DFT results

OsSbTe (P2_1/c)
functional: r²SCAN
effective mass of holes at 2° to the a-axis: 0.93 m₀
hole eff. mass (b direction): 1.5 m₀
hole effective mass at 2 degrees from the direction perpendicular to the ab plane: 2.1 m₀

Sr4TiMo3O12 (P2/m)
functional: r2SCAN+U
effective mass of holes in the [10−1] direction: 2.6 m₀
hole eff. mass (b direction): 2.6 m₀
effective mass of holes in the [101] direction: 17 m₀

PN2H (P2/c)
functional: r²SCAN
effective mass of holes at 2° to the c-axis: 1.4 m₀
hole mass 2° off the bc-plane normal: 16 m₀
hole eff. mass (b direction): 21 m₀

K3(AsF6)Cl2 (C2/m)
functional: r²SCAN
hole eff. mass (b direction): 2.6 m₀
hole effective mass along the c axis: 6.4 m₀

Na2PaTaN4 (P2/m)
functional: r²SCAN
mh* (∥ a): 0.34 m₀
hole eff. mass (b direction): 0.66 m₀
hole effective mass perpendicular to the ab plane: 5.6 m₀

Ga2TeSeS (Cc)
functional: r2SCAN+rVV10
hole effective mass at 13 degrees from the direction perpendicular to the ab plane: 0.36 m₀
effective mass of holes at 13° to the a-axis: 1.4 m₀
hole eff. mass (b direction): 3.1 m₀

Sr2O(OH)2 (P-3m1)
functional: r2SCAN+rVV10
mh* (ab plane): 3.6 m₀
hole effective mass along the c axis: 47 m₀

C13H13ClN2O (P-1)
functional: r2SCAN+rVV10
hole effective mass at 19 degrees from the direction perpendicular to the ab plane: 3.4 m₀
effective mass of holes at 18° to the a-axis: 5.7 m₀
effective hole mass at 17 degrees from the direction perpendicular to the a–c plane: 13 m₀